Calculations on NbMn6O12 (R-3) with PBE+U yield a magnetic moment per atom of 1.21 μ_B/atom.
With DFT (PBEsol), we obtain for Cr2N (P-31m) (on the lattice of Ta2N) a magnetic moment per atom of 0.41 μ_B/atom.
Calculations on Fe2Pt3Ni3 (P-4m2) (-1% biaxial strain in the (001) plane) with DFT (PBE) yield a magnetic moment per atom of 1.19 μ_B/atom.
With DFT (PBE), we obtain for Ru2Co3Ni5 (P-6m2) (on the lattice of Ru2Co3Cu5) a magnetic moment per atom of 0.75 μ_B/atom.
Calculations on Mo2V2S7Se (No. 6) with r2SCAN+rVV10 yield a magnetic moment per atom of 0.16 μ_B/atom.
With AM05, we obtain for hexagonal MnFeP (No. 189) a magnetic moment per atom of 1.40 μ_B/atom.
With optB88-vdW, we obtain for Fe6PdNi (No. 123) (biaxially strained by -4.5% in the (001) plane, cell otherwise fixed) a magnetic moment per atom of 1.85 μ_B/atom.
With DFT (PBE), we obtain for Co3Ni3Cd2C2 (No. 99) (+1% (110) biaxial strain) a magnetic moment per atom of 0.11 μ_B/atom.
Calculations on EuFe2PAs (No. 107) (uniaxial [100] strain of -2.4%, laterally clamped) with r2SCAN+rVV10 yield a magnetic moment per atom of 2.04 μ_B/atom.
With r2SCAN meta-GGA, we obtain for CrGa4 (No. 12) a magnetic moment per atom of 0.00 μ_B/atom.
With DFT (PBE), we obtain for KTiHf2O6 (No. 12) a magnetic moment per atom of 0.10 μ_B/atom.
With rSCAN, we obtain for La2FeScO6 (R-3) (+3% uniaxial strain along [0001]) a magnetic moment per atom of 0.50 μ_B/atom.
Calculations on Cr3GeP (No. 113) with MS2 (remark: doubtful) yield a magnetic moment per atom of 0.20 μ_B/atom.
Calculations on RhCo (No. 166) (+2.4% (11-20) biaxial strain) with DFT (PBE) yield a magnetic moment per atom of 1.22 μ_B/atom.
Calculations on rutile MoO2 (P42/mnm) (+3.6% uniaxial strain along [001]) with DFT (PBEsol) yield a magnetic moment per atom of 0.66 μ_B/atom.
Calculations on VNbO4 (No. 65) (AFM, alternating (001) planes) with HSE03 yield a magnetic moment per atom of 0.00 μ_B/atom.
Calculations on VMoSi4 (No. 3) with DFT (PBE) yield a magnetic moment per atom of 0.00 μ_B/atom.
With DFT (PBE), we obtain for Sr2Ni2Sn (No. 15) a magnetic moment per atom of 0.00 μ_B/atom.
Calculations on SrNi5As3 (Cmcm) with DFT (PBE) yield a magnetic moment per atom of 0.00 μ_B/atom.
With DFT (PBEsol), we obtain for alpha-Sr2VO4 (I4/mmm) (+1.5% biaxial strain in the (110) plane, other dimensions held) a magnetic moment per atom of 0.12 μ_B/atom.
With r2SCAN meta-GGA, we obtain for SrMnGaF7 (No. 5) a magnetic moment per atom of 0.00 μ_B/atom.
With rev-vdW-DF2, we obtain for MnPSe3 (No. 148) (under +3% shear between [11-20] and [1-100]) a magnetic moment per atom of 0.00 μ_B/atom.
As measured, unstrained Fe5Si3 (D8_8 (Mn5Si3 type), P63/mcm) has a saturation moment per atom of 0.606 μB (0 K). With DFT-LDA, we obtain for Fe5Si3 (P63/mcm) (-3.6% biaxial strain in the (0001) plane) a magnetic moment per atom of 0.83 μ_B/atom.
With DFT (PBEsol), we obtain for SrCaRu2O6 (No. 38) (uniaxial strain ∥ [001]: +1.6%) (remark: doubtful: the k-mesh, or the interpolation on it, may be too coarse) a magnetic moment per atom of 0.04 μ_B/atom.